We ran harmonic transition-state theory on optB88-vdW//rev-vdW-DF2 on the reaction Mo(CH2CHCH2)Cp(CO)2* → MoCp(CO)2* + CH2CHCH2* on Mo(110) precovered with 11.4 H per nm² (1.75 nm² cell) (remark: the same calculation in rev-vdW-DF2 missed its lab check on clean surfaces' barriers; the path may rise further; only an estimate, as no saddle converged; may be too fast, as any rise to the separated fragments isn't counted) and found that its log10 of the reaction probability per collision from the gas (300 °C, if the layer doesn't block it) is 0.0.

When As on the In site in ZnInGaO4 (R3m) (ordered model, charge q = 0, n_def = 1×10²⁰ cm⁻³) is calculated with HSE06 (partly with r²SCAN force constants) + T-matrix and Boltzmann transport (remark: the same calculation in r2SCAN missed its lab check; the real, disordered material conducts heat much less well), the mean phonon-defect scattering rate (0.5 THz) is 0.017 ns⁻¹, the mean phonon-defect scattering rate (1 THz) is 0.23 ns⁻¹, the mean phonon-defect scattering rate (1.5 THz) is 1.2 ns⁻¹, the mean phonon-defect scattering rate (2 THz) is 4.2 ns⁻¹, the mean phonon-defect scattering rate (3 THz) is 58 ns⁻¹ and the mean phonon-defect scattering rate (4 THz) is 66 ns⁻¹.

We ran ωB97M-V//ωB97X-D3(BJ) on the gas-phase process AlCl2(AsH3)⁻ → AlCl2⁻ + AsH3 (parent anion made up of loosely bound fragments) (remark: not checked against measurements) and found that its dissociation energy at 0 K is 0.14 eV.

When Al–Y vacancy pair in Al2Y (Fd-3m) is calculated with r²SCAN (remark: not checked against measurements), the migration volume is 3.2 Å³, the Vineyard attempt frequency is 7.9 THz and the magnitude of the saddle's imaginary frequency is 4.1 THz.

When MoOF4 adsorbed on monoclinic ZrO2(-111), hydroxylated (4.5 bridging OH per nm²) (in-plane cell area 1.33 nm², pressure of the gas 10 Pa) is calculated with transition-state theory on r²SCAN+rVV10 (remark: not checked against measurements; includes a rearrangement of the surface), the log10 of the equilibrium fractional coverage by the intact molecule, ignoring reactions (250 °C) is 0.0.

When Ru(C2H5)Cl3* + H* → RuCl3* + C2H6* on Ru(0001) is calculated with RPBE//rev-vdW-DF2 (remark: this method puts whole depositions too far uphill), the reaction energy (each species adsorbed separately) is 0.21 eV.

When an F atom (in a molecule with no bond to the surface; bonded to Cl; F-Cl 1.69 Å) of intact adsorbed ClF3 on (2×2)-O_fcc/Ir(111) at θ_O = 0.25 (θ = 0.98 nm⁻²) is calculated with r²SCAN on r²SCAN+rVV10 geometries (remark: partly dissociated, with a bond stretched by over 18%; at best metastable, as a reacted form is lower), the Bader charge of F (ground state) is -0.40 e.

When the reaction RuO4 → RuO3* + O* at a full inhibitor layer of benzotriazole (bound by benzotriazole → C6H4N3* + ½ H2; 5.0 per nm²) on pristine TiN(100) (in-plane cell area 1.78 nm², pressure of the gas 10 Pa) is calculated with transition-state theory on rev-vdW-DF2//r²SCAN+rVV10 (remark: not checked against measurements; from a constrained structure, not a true saddle; the adsorbed precursor is ionized, so this holds only at about one per cell; the final products' energy is unknown; the top may be a constrained point on the way into the layer; with estimated vibrations), the log10 of the net rate per site in s⁻¹, ignoring competing reactions (150 °C) is -30.3, the log10 of the net rate per site in s⁻¹, ignoring competing reactions (250 °C) is -24.4 and the log10 of the net rate per site in s⁻¹, ignoring competing reactions (350 °C) is -20.3.

When the etch step (*Si)GeH(OH)2 + HF(g) → *SiH + GeHF(OH)2(g) (HF breaking the last Ge-Si back bond) on Si(111) with one H on each top Si atom (1.15 nm² supercell) is calculated with transition-state theory on ωB97M-V//r²SCAN+rVV10 with a CCSD(T) cluster correction (remark: r2SCAN+rVV10 missed its lab check on barriers), the log10 of the rate of crossing the barrier in s⁻¹ (from the gas at 1 Torr, per free site, 25 °C) is -26.2, the log10 of the rate of crossing the barrier in s⁻¹ (from the gas at 1 Torr, per free site, 250 °C) is -13.9, the log10 of the rate of crossing the barrier in s⁻¹ (from the gas at 1 Torr, per free site, 600 °C) is -7.3, the log10 of the rate constant of crossing the barrier in s⁻¹ (from the adsorbed state, 25 °C) is -22.6, the log10 of the rate constant of crossing the barrier in s⁻¹ (from the adsorbed state, 250 °C) is -7.5 and the log10 of the rate constant of crossing the barrier in s⁻¹ (from the adsorbed state, 600 °C) is 0.6.

When a free-standing (010) film of 6 cation layers cut from monoclinic (P21/c) Hf0.5Zr0.5O2 (Hf and Zr in alternate planes, with 2 H2O taken up on each face per 27 Å² cell) is calculated with LDA on r²SCAN+rVV10 geometries (remark: the same calculation in r2SCAN+rVV10 missed its lab check), the surface energy (mean of both faces, relative to the crystal and free H2O at 0 K) is -0.53 J/m² and the energy change from the bare film (per H2O taken up, negative if favorable) is -1.808 eV.

We ran r²SCAN+rVV10//rev-vdW-DF2 on the sublimation Nb2(C6H7P)4Cl8(s) → Nb2(C6H7P)4Cl8(g) (C6H7P has SMILES Pc1ccccc1) (Pbca molecular crystal, 4 f.u. per primitive cell) (remark: the same calculation in rev-vdW-DF2 missed its lab check on differences between like compounds) and found that its static sublimation energy (no vibrations) is 263.9 kJ/mol and its sublimation enthalpy at 298 K (estimated as the static energy minus 2RT) is 258.9 kJ/mol.

When Br on the O site in alpha-quartz SiO2 (P3221) (net spin moment: 1 μB for charge 0, 0 μB for charge -1) is calculated with DD-r²SCAN (remark: such values missed their lab check), the emission width at 0 K (electron capture at charge 0) is 0.53 eV and the emission width at 0 K (hole capture at charge -1) is 0.68 eV.